Crystal	Case	Theory	Remark	Si incorporation energy with uptake of α-cristobalite SiO2 and release of monoclinic HfO2 [eV per Si]
freestanding Hf0.5Zr0.5O2 membrane with (001) faces and 6 cation layers, derived from the monoclinic P21/c polymorph	Hf and Zr in alternate planes, 2×1 cell, bare, doped with 1 Si for Hf per 53 Å² cell, dopants in the middle layers	LDA on r2SCAN+rVV10 geometries	not checked against measurements	1.250